the SrTiO₃(100)/AlAs(100) interface, fit 2 was studied in r2SCAN+rVV10 with HSE06 band edges, where its valence band offset (SrTiO₃ relative to AlAs) equals -2.86 eV and its conduction band offset (SrTiO₃ relative to AlAs) equals -1.50 eV. Within r2SCAN+rVV10, Al₂Si₈C₉O [No. 4] is found to have a bulk elastic modulus of 213 GPa. Bi₂Se₃(0001) on AlF₃(011̄2) was studied in r2SCAN+rVV10, where its W_sep equals 0.192 J/m², its minimum distance across the interface d_min equals 2.98 angstrom and its interface dipole potential step ΔV equals -0.128 eV. TaO₂(110) on MgI₂(0001) was studied in r2SCAN+rVV10 (remark: this method failed a lab check: work of separation), where its W_sep equals 0.409 J/m². the HgCdTe₂(100) [zincblende (110)]/GeAsSe(001) interface was studied in r2SCAN+rVV10 with HSE06 band edges, where its valence band offset (HgCdTe₂ relative to GeAsSe) equals 0.894 eV and its conduction band offset (HgCdTe₂ relative to GeAsSe) equals -0.951 eV. Within r2SCAN with HSE06 band edges, the InAlP₂(110)–Ni₂Si interface (remark: this method failed a lab check: a barrier's change between two contacts on one III–V crystal; this method failed a lab check: a barrier's change between two nitrides or other such compounds on Si or Ge) is found to have an electron Schottky barrier of 1.08 eV and a hole Schottky barrier of 1.15 eV. Within r2SCAN+rVV10, RuO₂(100) on TaO₂(100) is found to have a W_sep of 3.08 J/m², a minimum distance across the interface d_min of 1.80 angstrom and a contact potential difference Φ(RuO₂) − Φ(TaO₂) of 1.26 eV. Within HSE06 with spin–orbit coupling, the ZnSe/Zn₀.₈₇₅Mg₀.₁₂₅Se interface (substrate: GaAs(001)) is found to have a conduction band offset (Zn₀.₈₇₅Mg₀.₁₂₅Se relative to ZnSe) of 0.00416 eV, a valence band offset (ZnSe relative to Zn₀.₈₇₅Mg₀.₁₂₅Se) of 0.0960 eV, a calculated band gap of ZnSe of 2.32 eV and a calculated band gap of Zn₀.₈₇₅Mg₀.₁₂₅Se of 2.42 eV. Within r2SCAN+rVV10, SrF₂(110) on CuBSe₂(101) is found to have a W_sep of 0.512 J/m², a minimum distance across the interface d_min of 1.40 angstrom and an interface dipole potential step ΔV of -1.81 eV. the hexagonal BN(0001)/ZnCl₂(010) interface was studied in r2SCAN+rVV10 with HSE06 band edges, where its valence band offset (BN relative to ZnCl₂) equals 2.59 eV and its conduction band offset (BN relative to ZnCl₂) equals 2.54 eV. Within r2SCAN+rVV10 with HSE06 band edges, P-3m1 MgCl2(0001) on Pnma CuSbS2(001) is found to have a valence band offset (MgCl₂ relative to CuSbS₂) of -3.23 eV and a conduction band offset (MgCl₂ relative to CuSbS₂) of 2.13 eV. Within r2SCAN+rVV10, Au(100) on InGaP₂(001) [zincblende (100)], fit 4 (remark: this method failed a lab check: work of separation) is found to have a W_sep of 1.42 J/m². the NaCl(110)/ZnGeN₂(010) interface was studied in r2SCAN+rVV10 with HSE06 band edges, where its valence band offset (NaCl relative to ZnGeN₂) equals -2.22 eV and its conduction band offset (NaCl relative to ZnGeN₂) equals 1.20 eV. VB₂(101̄2) on GaSb(100), fit 2 was studied in r2SCAN+rVV10, where its minimum distance across the interface d_min equals 2.33 angstrom and its interface dipole potential step ΔV equals -1.01 eV. Within r2SCAN+rVV10, the 2D heterostructure Mo₀.₂₅W₀.₇₅Te₂/WSTe is found to have an interlayer binding energy of 17.7 meV Å⁻², an interlayer distance d of 3.95 angstrom and a potential step due to the interface dipole of 0.0535 eV. the Ge/AlAs₀.₇₅P₀.₂₅ interface (substrate: GaAs(110)) was studied in HSE06 with spin–orbit coupling, where its valence band offset (Ge relative to AlAs₀.₇₅P₀.₂₅) equals 1.34 eV, its calculated band gap of Ge equals 0.711 eV and its calculated band gap of AlAs₀.₇₅P₀.₂₅ equals 1.98 eV.